At the LDA level, AlGaInP<sub>3</sub> (space group Imm2) (remark: doubtful) shows a mean electron effective mass of 0.36 electron masses.
At the r2SCAN level, Cs2MnTe2 (space group Ibam) (-4.5% uniaxial strain along [010]) shows a longest distance from Mn to its first shell of neighbours of 2.777 Å and a mean transverse strain of 1.136 %.